DFT results

1. dehydrated a-SiO2 (1.4 free OH nm⁻², strained and exposed Si), reaction [C4H9S]* + MoO2Cl2 → Cl* + [C4H9S]MoO2Cl at a full inhibitor layer of butanethiol (bound by BuSH → C4H9S* + H*; 0.7 per nm²), 10 Pa gas pressure, 1.45 nm² cell: transition-state theory on rev-vdW-DF2//r2SCAN+rVV10 (remark: not checked against measurements; one patch of a glass that a learned potential made; the slab has a lower form; with estimated vibrations) Arrhenius Ea of the reaction from the adsorbed state at 400 °C 0.93 eV, log10 of the surface reaction rate constant relative to the adsorbed state, k in s⁻¹, T = 400 °C 4.8, log10 of the reverse rate constant in s⁻¹ at 400 °C 5.9, log10 of the reactive uptake coefficient at 400 °C -8.7